Al(Me-amd)I2 adsorbed on Al/Cu-terminated η2-CuAl(001) (axes b < c < a), Me-amd: N,N'-dimethylacetamidinate by optB88-vdW//rev-vdW-DF2 (remark: the same calculation in rev-vdW-DF2 missed its lab check) → E_ads (negative if bound) -2.93 eV, formation energy E_f with respect to solid aluminum and gaseous CH4, NH3, HI and H2 -2.06 eV
InMe3 adsorbed on fluorinated bixbyite Y2O3(111), with 9.3 F per nm², intact molecule, surface coverage 0.52 nm^-2 by HSE06-D3//r2SCAN+rVV10 (remark: not checked against measurements; one of several forms of this termination) → adsorption energy E_ads (negative = exothermic) -1.50 eV
adsorbed WCl5 on a bare β-Ga2O3 (010) surface, intact molecule, surface coverage 0.73 nm^-2 by r2SCAN+rVV10 (remark: not checked against measurements; the surface is metastable, as it has a lower form; at best metastable, as a reacted form is lower in r2SCAN+rVV10; a bond of the surface opens) → adsorption energy E_ads (negative = exothermic) -3.93 eV
trisilylamine adsorbed on α-cristobalite SiO2(101) with 4.9 F per nm², coverage 0.61 per nm², intact by HSE06-D3//r2SCAN+rVV10 (remark: not checked against measurements) → adsorption energy E_ads (negative = exothermic) -0.51 eV
H2 adsorbed on the Ir(111) surface with 2.5 preadsorbed Cp ligands per nm², surface cell area 1.61 nm² by optB88-vdW//rev-vdW-DF2 (remark: the same calculation in rev-vdW-DF2 missed its lab check on clean surfaces) → E_ads (negative if bound) -0.14 eV
EtOH adsorbed on chlorinated α-Al2O3(0001), with 5.1 terminal Cl and 5.1 bridging OH per nm², intact molecule, surface coverage 0.73 nm^-2 by r2SCAN+rVV10 (remark: not checked against measurements) → adsorption energy E_ads (negative = exothermic) -1.13 eV
Ni(dmap)2 adsorbed on Al/Ni-terminated NiAl(110) precovered with 4.9 Al(CH3) per nm², 1.64 nm² cell, dmap: 1-dimethylamino-2-propoxide by optB88-vdW//rev-vdW-DF2 (remark: the same calculation in rev-vdW-DF2 missed its lab check on clean surfaces; the layer rearranges into a higher form than its reference, and a lower one may exist; an adsorbed state may be short-lived) → E_ads (negative if bound) -1.49 eV, weakening of adsorption relative to the clean surface (positive if weaker) 0.85 eV
RuO4 on the hydroxylated (001) facet of monoclinic-phase HfO2 bearing 7.6 bridging OH nm⁻², intact molecule, surface coverage 0.95 nm^-2 by r2SCAN+rVV10 (remark: not checked against measurements) → adsorption energy E_ads (negative = exothermic) -0.76 eV